Simulation summary

crystal; symmetry; functional; average volume per atom [A^3/atom]
LaZnIn2; P4/mmm; r2SCAN meta-GGA; 25